Compound, Space group, System, Functional, Remark, Result, measured
TiBiFe2O6, No. 146, -1% isotropic strain within the (11-20) plane, GGA-PBEsol, -, density of states N(E) averaged over approximately EF ± 0.2 eV 0.767 states/eV per atom; spin polarization near the Fermi level 17.53 %; maximum site-projected spin moment 3.520 μB; strain energy Es 1.459 meV atom⁻¹; direction-averaged in-plane stress σip (positive for tension) -1.936 GPa, -
rock-salt indium arsenide, -, +1.6% strain applied along the [110] axis, SCAN, -, density of states N(E) averaged over approximately EF ± 0.2 eV 0.534 states/eV per atom; Fermi velocity averaged over the Fermi surface 8.443 10⁵ m/s, -
AuTlSe2, No. 119, -0.5% isotropic strain within the (001) plane, GGA-PBEsol, -, density of states N(E) averaged over approximately EF ± 0.2 eV 0.686 states/eV per atom; Fermi velocity averaged over the Fermi surface 4.427 10⁵ m/s; strain energy Es 0.095 meV atom⁻¹; direction-averaged in-plane stress σip (positive for tension) -0.099 GPa, -
Ag (silver), -, pressurized to 5 GPa, GGA-PBE, -, density of states N(E) averaged over approximately EF ± 0.2 eV 0.265 states/eV per atom; Fermi velocity averaged over the Fermi surface 14.16 10⁵ m/s; intraband plasma frequency ωp (isotropic average) 9.179 eV; (ρλ)_avg over directions 8.416 10⁻¹⁶ Ω m², Ag (Fm-3m) at ambient pressure: plasma energy = 9.2 eV (Drude fit with constant interband permittivity)
Ge2Ga2Se5, No. 164, -, LDA, -, density of states N(E) averaged over approximately EF ± 0.2 eV 0.216 states/eV per atom; elastic tensor component C11 88.69 GPa; elastic tensor component C12 55.57 GPa; elastic tensor component C13 30.19 GPa; elastic tensor component C33 57.86 GPa; elastic tensor component C44 5.98 GPa, -
GePb7, No. 215, -, AM05, -, density of states N(E) averaged over approximately EF ± 0.2 eV 0.296 states/eV per atom, -
Hf3CN2, No. 164, -2% strain applied along the [0001] axis, GGA-PBE, -, density of states N(E) averaged over approximately EF ± 0.2 eV 0.258 states/eV per atom, -
Cu7In3, No. 5, in the Ag7In3 lattice, GGA-PBE, -, density of states N(E) averaged over approximately EF ± 0.2 eV 0.344 states/eV per atom, -
PdS2, P63/mmc, -, GGA-PBE, doubtful, density of states N(E) averaged over approximately EF ± 0.2 eV 0.309 states/eV per atom, -
AuTa, No. 123, in the AuCu lattice, WC, -, density of states N(E) averaged over approximately EF ± 0.2 eV 0.677 states/eV per atom; Fermi velocity averaged over the Fermi surface 6.185 10⁵ m/s, -
TiMoS2Se2, No. 156, -, LDA, doubtful, density of states N(E) averaged over approximately EF ± 0.2 eV 0.212 states/eV per atom, -
calcite-type vanadium borate, -, -, GGA-PBEsol, -, density of states N(E) averaged over approximately EF ± 0.2 eV 0.435 states/eV per atom; spin polarization near the Fermi level 100 %; maximum site-projected spin moment 1.903 μB, -